Pd on the Ni site in SrNi2Zn3 [P6/mmm, hexagonal] (1 in every 12 substituted) was studied in DFT-r2SCAN, where its DOS near E_F (about ±0.4 eV) equals 0.476 states/eV per atom.
A (100)-oriented surface of Ti4MoIr3 [I4/mmm, tetragonal] (film thickness 6.6 Å) was studied in DFT-PBEsol, where its DOS near E_F (about ±0.2 eV) equals 0.847 states/eV per atom.
Bi on the Te site (site 1 of 2) in Cd3Hg3S4Te2 [P3m1, trigonal] (1 in every 6 substituted) was studied in DFT-HSE06 (remark: doubtful: it includes the strain energy of another functional's geometry), where its substitution energy equals 1.40 eV.
Within DFT-PBEsol, TaNb2W5 [I4/mmm] is found to have a DOS near E_F (about ±0.4 eV) of 0.507 states/eV per atom.